## bare Co(0001), Se atom (bonded to 3 Co of the surface) of reacted H2Se (split into Se (on Co) and 2 × H (on Co)), coverage 1.19 per nm²
PBEsol ΔSCF on r2SCAN+rVV10 geometries results
remark: its lab check passed, but had no case like this; its calibration, in a metal, may not carry over; other products may be lower
E_B(Se 3d5/2) (E_F = 0, calibrated to one experimental line): 53.42 eV